Simulation summary

- Li$_2$SiSe$_3$ [No. 44]: SG4 energy of formation -0.80 eV per atom
- ZrRb$_2$ClI$_2$Br$_3$ [No. 42]: LDA energy of formation -1.83 eV per atom
- Ga$_3$InSb$_4$ [No. 115]: MS2 energy of formation -0.10 eV per atom
- WPt2Cu [Pmmm]: optB88-vdW (remark: doubtful: it includes the strain energy of another functional's geometry) energy of formation -0.18 eV per atom
- ZrTiNbN3 [P312]: SCAN energy of formation -1.45 eV per atom
- NiRh$_2$AlC [No. 123]: vdW-DF-cx energy of formation -0.24 eV per atom
- Cu$_2$Sr [No. 141]: r²SCAN energy of formation -0.03 eV per atom
- Ni$_5$Nb [No. 65]: MACE-MPA-0 (machine-learned potential) energy of formation -0.19 eV per atom